Simulation summary

With PET-OMat-S (machine-learned potential), we obtain for BAlPSb [Fmm2] a compression modulus of 83 GPa.

With r2SCAN, we obtain for the Au-Cu-Sn compound Au2CuSn [P4/mmm] a compression modulus of 120 GPa.

With MACE-MPA-0 (machine-learned potential), we obtain for HfZr3Co4Pd4In4 [P-43m] a compression modulus of 131 GPa.

With PBEsol, we obtain for Be6CdHgSe8 [F-43m] a compression modulus of 71 GPa.

With PET-OMat-S (machine-learned potential), we obtain for Pt5PdGe3 (platinum palladium germanide) [Amm2] a compression modulus of 172 GPa.

With HSE06, we obtain for the Sc-Pt-Co compound ScPtCo2 [P4/mmm] a compression modulus of 135 GPa.

With MACE-MPA-0 (machine-learned potential), we obtain for Au5PbGe (gold lead germanide) [P4/mmm] a compression modulus of 83 GPa.

With SevenNet-0+D3(BJ) (machine-learned potential), we obtain for C6H18B3Cl6N3Ge3 [R3c] (in the unit cell of C6H18B3Cl6N3Si3) a compression modulus of 15 GPa.

With PET-OMat-S (machine-learned potential), we obtain for In4Ga3AlSb8 (indium gallium aluminum antimonide) [P-4m2] a compression modulus of 40 GPa.

With SevenNet-0 (machine-learned potential), we obtain for CaPAsO6 [P312] a compression modulus of 126 GPa.

With PET-OMAD-S (machine-learned potential), we obtain for Sn2Cd2SeTe3 [R-3m] a compression modulus of 50 GPa.

With r2SCAN, we obtain for the Eu-Pd-Ag compound Eu2Pd2Ag [C2/c] a compression modulus of 64 GPa.

With PBEsol, we obtain for the Ru-Ni-Al compound Ru2NiAl4 [R-3m] a compression modulus of 164 GPa.

Calculations on Al2F3 [C2/m] with PET-MAD-S 1.6 (machine-learned potential) yield a compression modulus of 41 GPa.

With PET-OMat-S (machine-learned potential), we obtain for the Ti-V-Mn compound TiV3Mn4 [Fmmm] a compression modulus of 206 GPa.

Calculations on the Ta-Pd compound Ta4Pd [Fmmm] with EAM (force field) (remark: doubtful: it relaxed to a cell whose proportions differ from the given one's by over 8%) yield a compression modulus of 179 GPa.

Calculations on TaMnPd6 [P4/mmm] (at 10 GPa) with SevenNet-l3i5 (machine-learned potential) yield a compression modulus of 208 GPa.

Calculations on the Ti-Nb-Pb compound TiNb2Pb [P42/mmc] with PET-OMat-S (machine-learned potential) (remark: doubtful: the cell is unstable against strain in DFT) yield a compression modulus of 125 GPa.

Calculations on Cu2CdGeTe4 [P1] with MACE-MPA-0 (machine-learned potential) yield a compression modulus of 38 GPa.

Calculations on Hf4Si2CN [P-3m1] with HSE06 yield a compression modulus of 182 GPa.

With PBEsol, we obtain for the Ta-Ni compound Ta4Ni3 [P6/mmm] a compression modulus of 229 GPa.

With HSE06, we obtain for CaNiCl6 (calcium nickel chloride) [R-3] a compression modulus of 25 GPa.

Calculations on TiSe (titanium selenide) [P-6m2] with PET-OMat-S (machine-learned potential) yield a compression modulus of 108 GPa.

With PET-OMat-S (machine-learned potential), we obtain for the Mg-Sc-Li compound Mg2Sc2Li [I4/mmm] a compression modulus of 39 GPa.